Computed values

## InMgF$_{5}$ (C2/c, No. 15)
r²SCAN results
slope of the CB edge energy vs. temperature at T = 300 K in a fixed cell: -0.68 meV/K
conduction band edge shift due to zero-point motion in a fixed cell: -268 meV
conduction band edge shift at 300 K (fixed lattice): -393 meV

## TiPb$_{2}$O$_{4}$ (Pnma, No. 62)
r²SCAN results
remark: has imaginary modes
maximum imaginary frequency in the phonon spectrum (given as negative): -96 cm^-1
phonon cutoff frequency: 757 cm^-1
highest zone-centre LO frequency: 757 cm^-1

## Ba3Cu2Sc2O5S2 (I4/mmm)
r²SCAN results
static relative permittivity: 22.0

## silica (I$\bar{4}$3m, No. 217)
r²SCAN results
electron–LO-phonon coupling constant α$_{e}$: 1.95
polaronic binding energy of a conduction electron: 208 meV
effective mass of the electron polaron: 0.91 m0
Frohlich coupling strength for holes: 6.31
effective LO phonon energy ħω_LO: 104 meV

## modified spinel magnesium orthosilicate
r²SCAN results
Mg-projected mean phonon frequency: 350 cm^-1
Si-projected mean phonon frequency: 577 cm^-1
O-projected mean phonon frequency: 515 cm^-1

## Sc$_{5}$Sb$_{4}$Te (I4/m, No. 87)
PBEsol + SOC results
Tc with μ* = 0.10: 0.00 K
Tc with μ* = 0.16: 0.00 K

## ordered Ba$_{0.5}$Ca$_{0.5}$Al$_{2}$O$_{4}$ (Imm2, No. 44)
r²SCAN results
wavenumber of the highest-lying longitudinal polar phonon: 953 cm^-1

## SrAl2SiO3N2 (P212121), electrons
r²SCAN + SOC results
(PF/τ)_max (300 K): 2.6 ×10¹⁰ W/(m K² s)
(PF/τ)_max (600 K): 7.2 ×10¹⁰ W/(m K² s)
(PF/τ)_max (900 K): 13 ×10¹⁰ W/(m K² s)

## Cu4TiSe4 (I-42m)
r²SCAN results
remark: signs depend on the cell's orientation
electro-optic tensor element r$_{63}$: 4.15 pm/V
electro-optic tensor element r$_{41}$: 3.71 pm/V

## GaCdON (Pca2$_{1}$, No. 29)
r²SCAN results
remark: signs depend on the cell's orientation
piezoelectric constant d15: -6.4 pC/N
piezoelectric constant d24: -8.9 pC/N
piezoelectric constant d31: -3.9 pC/N
piezoelectric constant d32: -5.1 pC/N
piezoelectric constant d33: 9.9 pC/N

## K₃ZnH₅ (I4/mcm), p-type conduction
r²SCAN + SOC results
900 K Seebeck coefficient when doped to 1e+18 carriers per cubic centimeter: 755 uV/K
900 K Seebeck coefficient when doped to 1e+19 carriers per cubic centimeter: 557 uV/K
900 K Seebeck coefficient when doped to 1e+20 carriers per cubic centimeter: 359 uV/K
900 K Seebeck coefficient when doped to 1e+21 carriers per cubic centimeter: 168 uV/K

## tavorite lithium cobalt fluorosulfate
r²SCAN+U results
square root of the a-axis mean-square displacement of S at 298 K: 0.073 Å
u$_{rms}$(S) along b at 298 K: 0.081 Å
square root of the c-axis mean-square displacement (MSD) of S at 298 K: 0.088 Å
square root of the a-axis mean-square displacement of O at 298 K: 0.097 Å
u$_{rms}$(O) along b at 298 K: 0.109 Å
square root of the c-axis mean-square displacement (MSD) of O at 298 K: 0.114 Å

## NaTl-type GaLi
r²SCAN + SOC results
remark: The undoped crystal's own electrons and holes change the coefficient by 10 μV/K or more up to 10²⁰ per cm³ at 300 K, up to 10²⁰ at 600 K and up to 10²⁰ at 900 K, and the second set's often at heavier doping and lower temperature too. Those values, of which some even have their sign reversed, hang on the overlap, and on giving electrons and holes the same relaxation time. r2SCAN can close a real gap. HSE06 gives these bands no gap
intrinsic Seebeck coefficient at 300 K with DOS scattering: 106 uV/K
intrinsic Seebeck coefficient at 600 K with DOS scattering: 89 uV/K
intrinsic Seebeck coefficient at 900 K with DOS scattering: 74 uV/K

## α-PtNa$_{2}$O$_{3}$
r²SCAN + SOC results
intrinsic Seebeck coefficient at 900 K with DOS scattering: -726 uV/K

## Sr4PBr5 (C2/m), at 300 K
r²SCAN+rVV10 results
median free path of the heat carriers: 9.6 nm
thermal-conductivity-weighted median phonon group velocity: 1.4 km s⁻¹
median τ$_{ph}$ (heat carriers): 7.1 ps

## BeZn$_{3}$Se$_{4}$ (P$\bar{4}$3m, No. 215)
r²SCAN results
r2SCAN band gap at 300 K: 2.27 eV